DFT results

vdW-DF2 predicts that a neutral N vacancy (site 2 of 8) in Zn3In2Ge3N8 [Pm] (32-atom cell) (remark: doubtful) has a total magnetic moment per cell of 0.033 μ_B and a largest local magnetic moment (spin contribution) of 0.004 μ_B.

r2SCAN gives a neutral hydrogen interstitial defect in MnKSbCl₆ [P312, trigonal] (27-atom cell) a total magnetic moment per cell of 14 μ_B and a largest local magnetic moment (spin contribution) of 4.523 μ_B.

PBEsol predicts that a neutral Fe vacancy in monoclinic FeNbO4 [P2/c] (24-atom cell) has a total magnetic moment per cell of 10 μ_B and a largest local magnetic moment (spin contribution) of 3.888 μ_B.

PBEsol gives bromine on the oxygen site in RuCs₄O₄ [I4/m, tetragonal] (1 in 16) (remark: not the ground state; doubtful: the moment doesn't fit the electron count, so bands are partly filled on this k-mesh) a total magnetic moment per cell of 7.261 μ_B and a largest local magnetic moment (spin contribution) of 1.058 μ_B.

PBEsol+SOC predicts that lutetium on the tungsten site in α-WO₃ [P4/ncc, tetragonal] (1 in 8) (remark: doubtful: the moment doesn't fit the electron count, so bands are partly filled on this k-mesh) has a total magnetic moment per cell of 1.973 μ_B, a largest local magnetic moment (spin contribution) of 0.905 μ_B and a largest orbital moment magnitude on any atom of 0.013 μ_B.

N12 gives manganese on the silver site in chalcopyrite InAgTe₂ (1 in 8) a total magnetic moment per cell of 4.073 μ_B and a largest local magnetic moment (spin contribution) of 3.722 μ_B.

PBEsol gives antimony on the sulfur site in PdBaS₂ [Cmcm, orthorhombic] (1 in 16) a total magnetic moment per cell of 1.001 μ_B and a largest local magnetic moment (spin contribution) of 0.238 μ_B.

PBEsol gives phosphorus on the oxygen site in corundum-type In₂O₃ [R-3c, rhombohedral] (1 in 18) a total magnetic moment per cell of 1.062 μ_B and a largest local magnetic moment (spin contribution) of 0.478 μ_B.

r2SCAN+D3(BJ) gives a neutral vanadium vacancy (7-fold site) in V₃O₇ [Pmmn, orthorhombic] (40-atom cell) a total magnetic moment per cell of 1 μ_B and a largest local magnetic moment (spin contribution) of 0.822 μ_B.

r2SCAN+D3(BJ)-ATM predicts that a neutral arsenic vacancy in CuBaAsS₄ [I-4, tetragonal] (28-atom cell) has a total magnetic moment per cell of 0.996 μ_B and a largest local magnetic moment (spin contribution) of 0.239 μ_B.

r2SCAN+D3(BJ) gives bismuth on the tellurium site in MoWSe₃Te [P-3m1, trigonal] (1 in 8) (remark: doubtful: the moment doesn't fit the electron count, so bands are partly filled on this k-mesh) a total magnetic moment per cell of 0.874 μ_B and a largest local magnetic moment (spin contribution) of 0.100 μ_B.

vdW-DF2 gives a neutral barium vacancy (site 2 of 2) in In₂Ba₂O₅ [C2/c, monoclinic] (36-atom cell) (remark: doubtful: the moment doesn't fit the electron count, so bands are partly filled on this k-mesh) a total magnetic moment per cell of 1.866 μ_B and a largest local magnetic moment (spin contribution) of 0.567 μ_B.

MS2 predicts that a neutral Na vacancy (site 2 of 2) in Na2YInI6 [R3] (30-atom cell) has a total magnetic moment per cell of 1 μ_B and a largest local magnetic moment (spin contribution) of 0.331 μ_B.

r2SCAN predicts that tin on the vanadium site (10-fold site) in V₃SrO₇ [Pmmn, orthorhombic] (1 in 12) has a total magnetic moment per cell of 11 μ_B and a largest local magnetic moment (spin contribution) of 0.780 μ_B.

PBE0 gives a neutral N interstitial in Mo2N3 [Cm] (30-atom cell) (remark: doubtful: the moment doesn't fit the electron count, so bands are partly filled on this k-mesh) a total magnetic moment per cell of 1.25 μ_B and a largest local magnetic moment (spin contribution) of 0.564 μ_B.

mBEEF predicts that tellurium on the bromine site (site 1 of 2) in CaNa₂GeBr₆ [R3, rhombohedral] (1 in 18) has a total magnetic moment per cell of 1 μ_B and a largest local magnetic moment (spin contribution) of 0.475 μ_B.

r2SCAN+D3(BJ) predicts that phosphorus on the selenium site (3-fold site) in gamma-Sr₂GeSe₄ (1 in 16) has a total magnetic moment per cell of 1 μ_B and a largest local magnetic moment (spin contribution) of 0.422 μ_B.

LDA gives a neutral Mn vacancy (next to 4 Br and 2 S) in MnBiS2Br [C2/m] (30-atom cell) (remark: not the ground state) a total magnetic moment per cell of 23 μ_B and a largest local magnetic moment (spin contribution) of 4.098 μ_B.

PBEsol gives a neutral oxygen vacancy (site 4 of 6) in NbTaSnO₆ [Cm, monoclinic] (27-atom cell) a total magnetic moment per cell of 2 μ_B and a largest local magnetic moment (spin contribution) of 0.618 μ_B.

PBEsol+U predicts that a neutral mercury vacancy in HgNiF₆ [R-3, rhombohedral] (32-atom cell) has a total magnetic moment per cell of 2 μ_B and a largest local magnetic moment (spin contribution) of 0.189 μ_B.

r2SCAN+D3(BJ)-ATM gives a neutral aluminum-on-sulfur antisite defect (2-fold site) in Al₂S₃ [I4₁md, tetragonal] (40-atom cell) a total magnetic moment per cell of 1 μ_B and a largest local magnetic moment (spin contribution) of 0.284 μ_B.

r2SCAN gives a neutral lithium interstitial defect in inverse spinel Al₂NiO₄ [Imma, orthorhombic] (28-atom cell) a total magnetic moment per cell of 6.999 μ_B and a largest local magnetic moment (spin contribution) of 1.641 μ_B.

r2SCAN gives indium on the zinc site (site 5 of 5) in Zn₅Mg₂S₆Se [R3m, rhombohedral] (1 in 15) (remark: doubtful: the moment doesn't fit the electron count, so bands are partly filled on this k-mesh) a total magnetic moment per cell of 0.875 μ_B and a largest local magnetic moment (spin contribution) of 0.231 μ_B.

r2SCAN+D3(BJ) predicts that molybdenum on the niobium site in NbSe₂Cl₂ [P-1, triclinic] (1 in 6) has a total magnetic moment per cell of 1 μ_B and a largest local magnetic moment (spin contribution) of 0.919 μ_B.